Calculated properties

Within DFT (r2SCAN), a neutral vacant In site (VIn) (site 1 of 4) in In₄GaAs₅ [Cm] (30-atom cell, from the pure elements) (remark: doubtful) is found to have a formation enthalpy of 3.69 eV.

The neutral Li interstitial (Liᵢ) in NbSi₃C₄ [P3m1] (32-atom cell, from the pure elements) was studied in PET-MAD-S 1.6 (machine-learned potential), where its formation enthalpy equals 0.78 eV.